At the r2SCAN level, an In atom (with a share of the trapped electrons; neighbours O at 2.06, 2.14 and 2.25 Å; nearest metal Ga at 2.68 Å; 2.27 Å from the defect) at an O vacancy (charge 0; the missing O was bonded to 1 In, 1 Ga and 2 Zn; nearest metals Ga at 1.8 Å, In at 2.3 Å, Zn at 2.5 Å, Zn at 2.5 Å and Zn at 3.2 Å) in amorphous-phase InGaZnO4 (remark: such values missed their lab check, which had only other elements; a learned potential made the glass) shows a ¹¹⁵In NMR quadrupolar coupling parameter C_Q of -420 MHz and a quadrupolar asymmetry of 0.46.